Within r2SCAN+rVV10, a Se atom (bonded to 2 H) of gaseous hydrogen selenide (H2Se) (molecule in isolation) is found to have a d(Se–H) of 1.46 Å.